| Formula | Case | Functional | Remark | Result |
|---|---|---|---|---|
| amorphous HfO2 with 6.7 OH per nm² | reaction O-H* + Hf(NMe2)4 → O-Hf(NMe2)3* + HNMe2 (Hf(NMe2)4 = tetrakis(dimethylamido)hafnium) at a full inhibitor layer of octylphosphonic acid (bound by OctPO3H2 + OH* → PC8H17O3* + H* + H2O; 5.0 per nm²), less one molecule per cell,, 1.19 nm² cell, gas at 10 Pa | transition-state theory on optB88-vdW//r²SCAN+rVV10 | not checked against measurements; from a constrained structure, not a true saddle; one patch of a glass that a learned potential made; the final products' energy is unknown; the reference layer relaxed to a lower form; with estimated vibrations | log10 of the net rate per site in s⁻¹, ignoring competing reactions (150 °C) -62.1; log10 of the net rate per site in s⁻¹, ignoring competing reactions (250 °C) -51.3; log10 of the net rate per site in s⁻¹, ignoring competing reactions (350 °C) -43.9 |
| pristine Mo(110) | H2 adsorbed on a full inhibitor layer of trimethoxy(propyl)silane (bound by Si(nPr)(OMe)3 → SiC5H13O2* + CH2O* + ½ H2; 2.0 per nm²), 1.54 nm² cell | RPBE//r²SCAN+rVV10 | r2SCAN+rVV10 missed its lab check on layers' densities and losses | molecular adsorption energy (negative if bound) 0.03 eV |
| bare Cu(111) | reaction AlEt3 → AlEt2* + Et* (AlEt3 = triethylaluminium) at a full inhibitor layer of aniline (bound by aniline → C6H6N* + ½ H2; 5.4 per nm²), less one molecule per cell,, 1.48 nm² cell, gas at 10 Pa | transition-state theory on optB88-vdW//r²SCAN+rVV10 | not checked against measurements; from a constrained structure, not a true saddle; the final products' energy is unknown; with estimated vibrations | log10 of the net rate per site in s⁻¹, ignoring competing reactions (150 °C) -34.0; log10 of the net rate per site in s⁻¹, ignoring competing reactions (250 °C) -27.8; log10 of the net rate per site in s⁻¹, ignoring competing reactions (350 °C) -23.6 |
| bare Ru(0001) | reaction Hf(NMe2)4 → C8H23HfN4* + H* (by C-H scission; Hf(NMe2)4 = tetrakis(dimethylamido)hafnium) at a full inhibitor layer of (diethylamino)trimethylsilane (bound by SiMe3(NEt2) → SiC7H18N* + ½ H2; 1.9 per nm²), less one molecule per cell,, 1.57 nm² cell | optB88-vdW//r²SCAN+rVV10 | not checked against measurements; an unconfirmed saddle | transition-state energy (relative to the separated reactants) -2.59 eV; activation barrier (from the adsorbed state) 0.45 eV; shift of the transition-state energy by the inhibitor (inhibited less uninhibited surface, each at its best site) 0.14 eV |
| bare TiN(100) | reaction [C5H8O2]H* + RuO4 → [C5H8O2]ORuO2(OH)* at a full inhibitor layer of pivalic acid (bound by tBuCOOH → C5H9O2* + ½ H2; 3.9 per nm²), 1.78 nm² cell, gas at 10 Pa | transition-state theory on r²SCAN+rVV10 | not checked against measurements; an unconfirmed saddle; each molecule is taken to wait as the bound ion; its electronic state is in doubt; the adsorbed precursor is ionized, so this holds only at about one per cell; the reference layer relaxed to a lower form; with estimated vibrations | log10 of the net rate per site in s⁻¹, ignoring competing reactions (250 °C) -5.2 |
| pristine W(110) | reaction HfCl4 → HfCl3* + Cl* at a full inhibitor layer of (tert-butyl)(dimethylamino)dimethylsilane (bound by SiMe2(tBu)(NMe2) → SiC8H20N* + ½ H2; 2.0 per nm²), 1.48 nm² cell, gas at 10 Pa | transition-state theory on rev-vdW-DF2//r²SCAN+rVV10 | not checked against measurements; from a constrained structure, not a true saddle; the inhibitors move aside, over an unknown barrier; the top may be a constrained point on the way into the layer; with estimated vibrations | log10 of the net rate per site in s⁻¹, ignoring competing reactions (150 °C) -17.1; log10 of the net rate per site in s⁻¹, ignoring competing reactions (250 °C) -13.9; log10 of the net rate per site in s⁻¹, ignoring competing reactions (350 °C) -11.7 |
| a-SiO₂ with an OH site density of 4.1 sites/nm² | reaction Ru(tmm)(CO)3 → Ru(tmm)(CO)2* + CO (Ru(tmm)(CO)3 = tricarbonyl(trimethylenemethane)ruthenium) at a full inhibitor layer of octylphosphonic acid (bound by OctPO3H2 + OH* → PC8H18O3* + H2O; 4.1 per nm²), less one molecule per cell,, 1.45 nm² cell, gas at 10 Pa | transition-state theory on ωB97M-V//r²SCAN+rVV10 | not checked against measurements; a higher saddle may lie on the way; from a constrained structure, not a true saddle; one patch of a glass that a learned potential made; the reference layer relaxed to a lower form; the slab has a lower form; with estimated vibrations | log10 of the rate constant of the reaction from the adsorbed state in s⁻¹ (250 °C) -9.9 |